Task: estimate the hybrid DFT (HSE06) result for Ru2Si3 in I4/mmm, tetragonal.
Answer: formation energy -0.51 eV per atom

Task: estimate the MS-B86bl result for SrCa2LaRu in P4/mmm, tetragonal.
Answer: formation energy 0.03 eV per atom

Q: What does PET-OMAD-S (machine-learned potential) give for MgNb2Ni3 in P4/mmm, tetragonal (remark: without LO-TO splitting)?
A: The highest optical phonon frequency at Γ is 282 cm^-1.

Q: What does DFT (r2SCAN) give for LiAl2NbO6 in R3?
A: The bulk modulus B is 174 GPa.

Task: estimate the DFT (PBEsol) result for ZnIn2GeO6 in R3, rhombohedral (remark: without LO-TO splitting).
Answer: highest optical phonon frequency at Γ 636 cm^-1

Q: What does hybrid DFT (HSE06) give for Ag2Ga2S3Te in C2, monoclinic ((010)-plane biaxial strain: +1.5%, cell clamped out of plane) (remark: without LO-TO splitting)?
A: The highest optical phonon frequency at Γ is 332 cm^-1.

Task: estimate the DFT (PBEsol) result for YRu2GeSi in I4mm, tetragonal (under biaxial strain of +1% in the (001) plane).
Answer: cell volume per atom 16.9 Å³ per atom

Q: What does PBEsol+DMFT give for C40 NbSi2 in P6422?
A: The max. long-lived d moment (PM state) is 0.080 μB, the highest instantaneous on-site magnetic moment of the d electrons is 1.712 μB and the m*/m_band is 1.067.